Computed values

Mg7Zn4GeO12 [P3m1]
functional: r2SCANh
calculated electronic band gap: 2.41 eV

ordered Mg$_{0.75}$Zn$_{0.25}$Te [I-42m]
functional: G0W0 with spin-orbit coupling
calculated electronic band gap: 3.41 eV

Ag$_2$SeO$_4$ [Fddd]
functional: DFT-HSE06
calculated electronic band gap: 2.19 eV

Mg32MnRh31Si32 [Cm]
functional: DFT-r2SCAN
calculated electronic band gap: 0.00 eV